DFT results

According to r²SCAN+rVV10, the reaction C4H10O3P* + H2O → BuPO3H2 + OH* at a full inhibitor layer of butylphosphonic acid (bound by BuPO3H2 + OH* → PC4H10O3* + H2O; 4.7 per nm²) on amorphous Ta2O5 with 4.7 OH per nm² (1.27 nm² cell) (remark: one patch of a glass that a learned potential made; the reference surface relaxed to a lower form; the slab has a lower form) has a d(O–Ta) of the new bond in the product of 2.21 Å.